AgMnTiS4 (Imma) by DFT (r2SCAN) => density of states N(E) averaged over approximately E_F ± 0.4 eV 0.335 states/eV per atom, maximum atom-resolved spin moment 3.559 Bohr magnetons
ZrFeCo4 (F-43m) by DFT (r2SCAN) (remark: doubtful: the average over energy may be far from the value at the Fermi level itself, and can even change the other way) => density of states N(E) averaged over approximately E_F ± 0.4 eV 0.920 states/eV per atom, spin polarization around the Fermi energy -56.79 %
FePd6In (P4/mmm), manganese at the iron position, 1 in 4 by r²SCAN+rVV10 => density of states N(E) averaged over approximately E_F ± 0.4 eV 0.673 states/eV per atom, spin polarization around the Fermi energy -13.09 %, cell spin magnetic moment 18.43 Bohr magnetons, maximum atom-resolved spin moment 4.204 Bohr magnetons
SrRuNiSi2 (I-4m2), copper at the nickel position, 1 in 5 by DFT (r2SCAN) => density of states N(E) averaged over approximately E_F ± 0.4 eV 0.430 states/eV per atom
Mo3Re2S10 (Cm), neutral vacancy on the molybdenum sublattice (site 2 of 3), 30-atom cell by HSE06+D3(BJ) (remark: doubtful: the average over energy may be far from the value at the Fermi level itself, and can even change the other way) => density of states N(E) averaged over approximately E_F ± 0.4 eV 0.128 states/eV per atom
Ba2CaCu2ZnO6 (P4/mmm), neutral vacancy on the oxygen sublattice (5-fold site), 48-atom cell by DFT (PBEsol) => density of states N(E) averaged over approximately E_F ± 0.4 eV 0.134 states/eV per atom
CrAl7 (Fm-3m), neutral vacancy on the aluminum sublattice (next to 10 Al and 2 Cr), 32-atom cell by HISS => density of states N(E) averaged over approximately E_F ± 0.4 eV 0.305 states/eV per atom, spin polarization around the Fermi energy 15.12 %, maximum atom-resolved spin moment 3.850 Bohr magnetons
Np3Se4 (I-43d) by BEEF-vdW => density of states N(E) averaged over approximately E_F ± 0.4 eV 1.847 states/eV per atom, spin polarization around the Fermi energy 98.21 %, maximum atom-resolved spin moment 4.125 Bohr magnetons
Y6Te3Se2 (C2/m), neutral Y vacancy (next to 3 Se and 3 Te), 33-atom cell by DFT (r2SCAN) => density of states N(E) averaged over approximately E_F ± 0.4 eV 0.596 states/eV per atom
Fe2Pt3Ni3 (F222), neutral vacancy on the platinum sublattice (next to 4 Fe, 6 Ni and 2 Pt), 32-atom cell by HSEsol (remark: doubtful: the cells may be in different spin or electronic states, so their differences needn't come from the stated change) => density of states N(E) averaged over approximately E_F ± 0.4 eV 0.232 states/eV per atom, spin polarization around the Fermi energy -17.49 %, cell spin magnetic moment 44.05 Bohr magnetons
Ti2RuZn (P4/mmm), aluminum at the zinc position, 1 in 8 by hybrid DFT (HSE06) => density of states N(E) averaged over approximately E_F ± 0.4 eV 0.318 states/eV per atom
tantalum carbosulfide, neutral vacancy on the carbon sublattice in a sheet, 35-atom cell by HISS => density of states N(E) averaged over approximately E_F ± 0.4 eV 0.249 states/eV per atom
CaGe2P2 (R-3m) by rev-vdW-DF2 => density of states N(E) averaged over approximately E_F ± 0.4 eV 0.115 states/eV per atom
dinickel germanide (P63/mmc), tantalum at the germanium position, 16.7% Ta by MS-PBEl => density of states N(E) averaged over approximately E_F ± 0.4 eV 0.508 states/eV per atom
Mg5AgZn2 (Fmmm), Cu substituting for Zn, 1 in 8 by DFT (PBEsol) => density of states N(E) averaged over approximately E_F ± 0.4 eV 0.317 states/eV per atom
BaCu2Al3 (Cmcm) by rev-vdW-DF2 => density of states N(E) averaged over approximately E_F ± 0.4 eV 0.291 states/eV per atom
Nb2VSi2 (P4/mbm), neutral Si vacancy, 30-atom cell by DFT (PBEsol) => density of states N(E) averaged over approximately E_F ± 0.4 eV 0.657 states/eV per atom
ScFe4Ga (F-43m), Mn substituting for Fe, 1 in 16 by DFT (r2SCAN) => density of states N(E) averaged over approximately E_F ± 0.4 eV 0.762 states/eV per atom, spin polarization around the Fermi energy -34.19 %, cell spin magnetic moment 36.69 Bohr magnetons, maximum atom-resolved spin moment 3.231 Bohr magnetons
BaRu2BP (I4mm), neutral oxygen in an interstitial position, 25-atom cell by hybrid DFT (HSE06) => density of states N(E) averaged over approximately E_F ± 0.4 eV 0.202 states/eV per atom
Ga7AlN6P2 (Cm), carbon at the phosphorus position (next to 1 Al and 3 Ga), 1 in 4 by DFT (PBEsol) => density of states N(E) averaged over approximately E_F ± 0.4 eV 0.056 states/eV per atom
LiZnSc4Ni2 (P4/mmm) by DFT (PBEsol) => density of states N(E) averaged over approximately E_F ± 0.4 eV 0.769 states/eV per atom, energy of mixing ΔE_mix (reference states: LiSc2Ni and ZnSc2Ni, both in space group P4/mmm) -12.91 meV/atom
TiWB2 (Amm2) by DFT (r2SCAN) => density of states N(E) averaged over approximately E_F ± 0.4 eV 0.209 states/eV per atom
Ti3Pt (Pm-3n), W substituting for Pt, 1 in 8 by r²SCAN+D3(BJ) => density of states N(E) averaged over approximately E_F ± 0.4 eV 1.176 states/eV per atom
NiCu6Zn (P4/mmm) by hybrid DFT (HSE06) => density of states N(E) averaged over approximately E_F ± 0.4 eV 0.254 states/eV per atom